compound  symmetry  method  elastic shear modulus [GPa]  E [GPa]
tetragonal La10Se9S10  P-4  r2SCAN meta-GGA  41  103
orthorhombic GeSi2N2  Cmc21  r2SCAN meta-GGA  87  203